DFT results

Q: What does r2SCAN give for a film, in (101̄0) orientation, of Sc₃Ru₂Ir (~8 Å thick ({211} of the parent cubic lattice), outermost Ir replaced by Co) (remark: doubtful)?
A: The work function Φ is 3.54 eV.

Task: estimate the HSE06 result for the (100) surface of BaPd₂Sn₂ (P4/nmm) (t_film = 9.5 Å).
Answer: work function Φ 3.71 eV

Q: What does r2SCAN+D3(BJ)-ATM give for the (100) surface of Sr₂Pt₂In (C2/c) (t_film = 9.9 Å)?
A: The work function Φ is 2.76 eV.

Q: What does HSE06 give for the (001) surface of Ti4Mo3 (C2/m) (10.4 Å film)?
A: The work function Φ is 3.75 eV.

Q: What does WC give for the (100) surface of Ba₂GaAsP (Pmmn) (t_film = 4.3 Å)?
A: The work function Φ is 2.43 eV.

Task: estimate the HSE06 result for the (100) surface of HfGeS (P4/nmm) (t_film = 9.0 Å).
Answer: work function Φ 4.51 eV

Q: What does r2SCAN+D3(BJ) give for a 2D form of zirconium ditelluride (ZrTe₂) (P6₃mc) (2-layer) (remark: doubtful: the result may have an error that comes from the set-up or the analysis)?
A: The work function Φ is 4.96 eV.

Task: estimate the HSEsol result for the (101) surface of Ru₂Co₃Al₅ (P4/mmm) (t_film = 11.3 Å).
Answer: work function Φ 4.00 eV

Task: estimate the HSE06 result for the (101̄0) surface of Sr₆RhSb₂ (P6̄2m) (t_film = 22.5 Å).
Answer: work function Φ 2.40 eV

Task: estimate the r2SCAN+rVV10 result for the (110) surface of Pd4NiAl5 (P4/mmm) (8.5 Å film).
Answer: work function Φ 4.91 eV

Task: estimate the r2SCAN result for the (001) surface of LaPt₂Ge (Cmcm) (t_film = 12.5 Å).
Answer: work function Φ 3.48 eV

Q: What does HSE06 give for the (100) surface of LaPdGe₂Si (I4mm) (t_film = 4.4 Å)?
A: The work function Φ is 4.28 eV.